Simulation summary

Calculations on Pt(PF3)4 on Pt(111) with r2SCAN+rVV10//rev-vdW-DF2 (remark: the same calculation in rev-vdW-DF2 missed its lab check) yield a binding energy to the surface (negative if bound) of -0.85 eV and a formation energy taking Pt(s), HF(g), PH3(g) and H2(g) as the reference states of -8.94 eV.

Calculations on the Au interstitial (Au_i) in indium(III) phosphide (charge +1, defect conc. 1E20 cm-3, w/o free-carrier scattering) with PBEsol (partly with r2SCAN force constants) + T-matrix and Boltzmann transport (remark: the same calculation in r2SCAN missed its lab check on dopants that give free carriers; the defect's scattering is probably a little low; rough, as an atom is too loosely held to be harmonic) yield a kL (T = 200 K) of 17.2 W/(m·K), a kL (T = 400 K) of 10.5 W/(m·K) and a kL (T = 600 K) of 7.66 W/(m·K).

Calculations on a C atom (in CH3; bonded to 3 H, and to Cu of the surface) of reacted Hf(MeCp)2Me(OMe) (split into C13H17HfO (on O) and CH3 (on Cu)) on bare Cu2O(111) (coverage 0.81 per nm²) with HSE06 ΔSCF on r2SCAN+rVV10 geometries (remark: not checked against measurements; another termination may be more stable; the surface is metastable, as it has a lower form; includes a rearrangement of the slab; other products may be lower) yield a core-level C 1s binding-energy shift (relative to C bonded to 3 H and Hf in gaseous Hf(MeCp)2Me(OMe)) of -0.32 eV.

Calculations on the reaction Hf(C2H5)* + F* + Zn(C2H5)2(g) → Hf(C2H5)2* + ZnF(C2H5)(g) at a top Hf atom (originally bonded to 6 F) on HfF4(-111) (1.78 nm² cell) with r2SCAN+rVV10 (remark: not checked against measurements) yield a ΔE_uptake of the ligand of 1.14 eV.

Calculations on the reaction Cu(OiPr)* + Cl* → Cu vacancy + CuCl(OiPr)(g) at a top Cu atom (originally bonded to 4 Cl) on (001) CuCl2 (A = 1.67 nm² per surface cell) with HSE06-D3(BJ)//r2SCAN+rVV10 (remark: not checked against measurements; a lower magnetic state may exist; its electronic state is in doubt) yield a desorption energy of the etching product of 3.63 eV.

With binary-encounter-Bethe (BEB) theory on G0W0 levels//ωB97X-D3(BJ), we obtain for gaseous InF (name: indium monofluoride) (remark: not checked against measurements) a Maxwell-averaged electron ionisation rate coefficient ⟨σv⟩ at Te = 2 eV of 1.4e-16 m³/s, a Maxwell-averaged electron ionisation rate coefficient ⟨σv⟩ at Te = 3 eV of 1.1e-15 m³/s, a Maxwell-averaged electron ionisation rate coefficient ⟨σv⟩ at Te = 5 eV of 6.8e-15 m³/s and a Maxwell-averaged electron ionisation rate coefficient ⟨σv⟩ at Te = 10 eV of 3.5e-14 m³/s.

Calculations on the Al_Si–H complex near the interface between SiO2 and the polar faces of 4H-SiC (3.2 Å into the 4H-SiC from its (0001) silicon-face interface with SiO2 (interface 1)) with HSE06 hybrid DFT (remark: one site in one model; not checked against measurements) yield an energy released on binding a free H atom, with the defect in charge state 0 both before and after of 2.93 eV, a binding energy with respect to free atomic hydrogen (positive when bound) for EF at the valence band edge of 4H-SiC of 2.93 eV, a hydrogen binding energy referenced to the isolated atom (Fermi energy at the center of the 4H-SiC bandgap, positive if favorable) of 1.54 eV and an energy released on binding a free H atom with the Fermi level at the bottom of the 4H-SiC conduction band of -0.03 eV.

Calculations on the etch step (*O)SiF3 + NF3(g) → *ONF2 + SiF4(g) (NF3 breaking the last Si-O back bond; once the site has reacted with 1 HF) on a-SiO2 surface at a coverage of 4.1 F nm⁻² (surface Si with pre-reaction bonds to F of 1.56, 1.57 and 1.57 Å and to O of 1.61 Å, of which the 1.61 Å one breaks, lateral cell area 1.45 nm²) with HSE06-D3(BJ)//r2SCAN+rVV10 with a ωB97M-V cluster correction (remark: not checked against measurements; a better way to the gas may need less; one patch of a glass that a learned potential made; one site of one small amorphous model; the surface is metastable, as it has a lower form) yield an E_des of the gaseous product of 0.31 eV.

With HSE06 hybrid DFT, we obtain for substitutional As on the Ga site (As_Ga) in gallium(III) phosphide (charge -1, spin 1/2, about C3v symmetry, nucleus: P with 4 Ga at 2.36 Å, 5.91 Å from the atom with the most spin, mean of 6 alike) (remark: the isotropic part lacks core polarization) an isotropic ³¹P hyperfine coupling constant of 21.8 MHz and a b(³¹P) (A∥ = a + 2b) of 1.41 MHz.

Calculations on Hf on Ga's site next to Li on Ga's site in beta-Ga2O3 (C2/m) (charge +1, spin 1, on the Ga site with 4 O at a mean 1.84 Å and the Ga site with 6 O at a mean 2.00 Å, about C1 symmetry, nucleus: Li with 4 O at 1.82 to 1.94 Å, part of the defect, 1.94 Å from the atom with the most spin) with HSE06 hybrid DFT yield an isotropic hyperfine constant a(⁷Li) of -3.15 MHz, a dipolar HFCC A_dip of ⁷Li (A∥ = A_iso + 2A_dip) of -1.60 MHz, a CQ(⁷Li) of 0.17 MHz, a spin-up minus spin-down electron count in the atom's Voronoi cell of -0.004 electrons, a s-orbital spin population in the atom's PAW sphere of -0.001 electrons and a p-projected spin magnetization within the atom's PAW sphere of -0.002 electrons.

With r2SCAN meta-GGA, we obtain for a Cd–F defect pair (Cd_Ga–F_N) in gallium(III) nitride (charge -1, atom: Ga with 1 F at 1.88 Å and 3 N at 1.90 to 1.92 Å, 1.9 Å from the defect) a ground-state q_Bader(Ga) of 1.67 e and a Bader charge difference Δq of Ga (defective minus pristine crystal) of 0.06 e.

Calculations on a regular Si-Si bond with added OH near the interface of Si4O5N2 on Si(001) (depth in Si = 1.0 Å, relative to interface 1) with r2SCAN meta-GGA (remark: one site in one model; shallow levels aren't counted; a lower structure may be missing; the defect moves or rebonds away from this site) yield a stable charge state at the Si VBM of 1 e and an equilibrium charge state at EF = EC in Si of -1 e.

Calculations on a N–N defect pair (N_O–N_O) in monoclinic zirconium oxide (charge +3, spin 1/2, on the O site with 3 Zr at a mean 2.09 Å and the O site with 3 Zr at a mean 2.09 Å, about C1 symmetry, nucleus: Zr with 5 O at 2.01 to 2.13 Å and 2 N at 2.30 to 2.36 Å, 2.3 Å from the atom with the most spin) with PBEsol on HSE06 geometries (remark: the isotropic part lacks core polarization) yield an axial hyperfine parameter b of ⁹¹Zr (defined by A∥ = a + 2b) of -11.6 MHz.

Calculations on Ge at the Ru(0001)/TiN(111) coincidence interface with N-terminated TiN (lowest-energy site, one solute atom per 1.01 nm², 16:13 surface unit cell match, twist angle 13.9°, TiN strain 0.3% and 0.3%) with r2SCAN meta-GGA (remark: an idealized interface, with no sites tried inside the TiN) yield a shortest Ge-N distance from the solute of 1.95 Å, a shortest Ge-Ru distance from the solute of 2.63 Å, a q_Bader of the Ge solute of 0.58 e and a Voronoi cell volume of the Ge solute of 13.1 Å3.

Calculations on a hydroxyl's H at interstitial H (charge -1; with two electrons trapped on metals) in amorphous In-Zn mixed oxide with a molar In-to-Zn ratio of 1:2 with r2SCAN meta-GGA (remark: such values missed their lab check, which had only other elements; a learned potential made the glass; most sites may ionize in a larger cell; most sites include a lasting rearrangement of the glass; most sites are probably less stable than at charge +1) yield a ²H quadrupole coupling e²qQ/h (C_Q), average magnitude over 29 sites of 0.247 MHz, a min. absolute ²H QCC (C_Q, 29 sites) of 0.140 MHz, a magnitude of the ²H NQCC C_Q, highest of 29 sites of 0.319 MHz, a standard deviation (1σ) of the magnitude of the ²H quadrupolar coupling constant C_Q over 29 sites of 0.047 MHz, a ²H C_Q magnitude (mean of the 5 sites on O bonded to 2 In and 1 Zn) of 0.207 MHz and a ²H C_Q magnitude (mean of the 4 sites on O bonded to 1 In and 1 Zn) of 0.261 MHz.

Calculations on oxygen vacancy in 1:2:4 amorphous Al-Sn-Zn oxide (Al:Sn:Zn cation ratio) (average over sites) with HSE06 hybrid DFT (remark: a learned potential made the glass; not checked against measurements; the RPA puts such levels lower in energy) yield a trap depth Ec − Et (0/+2) of 0.29 eV, a +2/0 defect level depth below the conduction band edge (positive = below EC), after any hop to a lower-energy site in each charge state of 0.16 eV and a +2/0 transition level below the conduction band, with both charges kept at one site of 0.36 eV.